HSE12s predicts that the (100) face of TaWAs₃ (C2/m) (22.1 Å thin film) has a work function of 4.99 eV.
r2SCAN+D3(BJ)-ATM predicts that an atomically thin sheet of triniobium octabromide (P3̄m1) (2-layer) has a work function of 4.56 eV.
PBEsol predicts that a slab model of the (110) surface of Co₂TiSi (thickness of about 8 Å, with substitution of the outermost Co by Fe) has a work function of 4.42 eV.
HSE06 gives the (100) surface of ZrNiCuSi2 (I-4m2) (5.6 Å film) a work function of 4.56 eV.
PBEsol gives the (110) face of Ir₄FeRu (Pmmm) (8.7 Å thin film) a work function of 5.45 eV.
PBEsol gives the (010) face of Rh₆Mg₅Si (Cmmm) (6.4 Å thin film) a work function of 4.20 eV.
r2SCAN predicts that a slab model of the (110) surface of Zn₃YCa₂ (around 8 Å in thickness) has a work function of 3.31 eV.
r2SCAN predicts that the (110) face of PdSr₃Ba (Cmc2₁) (7.4 Å thin film) has a work function of 2.26 eV.